DFT results

We ran HSE06 on r²SCAN geometries on an O atom (bonded to 2 In, 1 Ga and 1 Zn; to 3 In and 1 Ga without the defect; 2.31 Å from the defect) at an O vacancy (charge +2; the missing O was bonded to 1 In and 3 Zn; nearest metals Zn at 2.0 Å, In at 2.2 Å, Zn at 2.4 Å, Zn at 2.7 Å and Zn at 3.3 Å) in InGaZnO4 in the amorphous phase (remark: such values missed their lab check; a learned potential made the glass; includes a lasting rearrangement of the glass) and found that its electric quadrupole coupling constant C_Q of the O-17 nucleus is -2.75 MHz.